Q: What does PET-MAD-S 1.6 (machine-learned potential) give for a PdAg3(10-11) slab (space group P63/mmc, hexagonal) (10.1-Å-thick slab)?
A: The surface energy per unit area is 1.2 J/m^2.

Task: estimate the DFT-HSE06 result for an oxygen-for-nitrogen substitution (ON) (next to 2 In and 4 Sc) in YSc2In3N6 (space group Pmmm, orthorhombic) (substituted fraction x = 1/12) (remark: doubtful: it includes the strain energy of another functional's geometry).
Answer: substitutional energy -2.3 eV

Q: What does DFT-HSE06 give for a Ta3IrRh2(101) slab (space group P4/mmm, tetragonal) (5.5-Å-thick slab)?
A: The DOS near EF (about ±0.2 eV) is 0.655 states/eV per atom.

Task: estimate the PET-MAD-S 1.6 (machine-learned potential) result for Hf2NbGa (space group P4/mmm, tetragonal).
Answer: elastic constant C11 116.4 GPa, elastic constant C12 126.3 GPa, elastic constant C13 94.05 GPa, elastic constant C33 155.9 GPa and elastic constant C44 57.81 GPa

Task: estimate the DFT-r2SCAN result for an indium-for-iron substitution (InFe) in cubic perovskite strontium ferrate(IV) (space group Pm-3m, cubic) (substituted fraction x = 1/7).
Answer: DOS near EF (about ±0.4 eV) 0.103 states/eV per atom, spin polarization near EF 54.10 %, M_tot per cell 23 μB and largest single-site spin moment (m_max) 3.164 μB

Task: estimate the DFT-PBEsol result for the (100) surface of K2NaTiOF5 (space group I4mm) (5.9 Å film).
Answer: electron affinity 2.2 eV

Task: estimate the r²SCAN-L result for elemental gallium-III (space group I4/mmm, tetragonal).
Answer: DOS near EF (about ±0.4 eV) 0.390 states/eV per atom

Task: estimate the r²SCAN+SOC result for a neutral zinc-site vacancy (VZn) (site 1 of 4) in HfZr3Zn8 (space group P3m1, trigonal) (vs. pure elements, 36 atoms/cell).
Answer: formation enthalpy 2.2 eV

Q: What does DFT-r2SCAN give for Hf substituting for V in CoVO4 (space group C2/m) (1 in 6)?
A: The lattice parameter a is 11.72 angstrom, the cell parameter along the b axis is 3.695 angstrom, the c-axis length is 6.303 angstrom, the ⟨dNN⟩ (dopant site, 2-fold coordination) is 1.904 angstrom and the volume change per atom is 2.711 %.

Task: estimate the DFT-HSE06 result for an indium-for-vanadium substitution (In_V) in LaVO4 (lanthanum orthovanadate) (space group P21/c, monoclinic) (substituted fraction x = 1/4).
Answer: substitutional energy 9.2 eV

Task: estimate the r²SCAN+SOC result for MgYCu4 (space group F-43m, cubic).
Answer: DOS near EF (about ±0.4 eV) 0.430 states/eV per atom

Q: What does DFT-r2SCAN give for a hafnium-for-lanthanum substitution (HfLa) (14-fold site) in La3Ir2 (space group R-3, rhombohedral) (substituted fraction x = 1/18)?
A: The substitutional energy is 0.1 eV.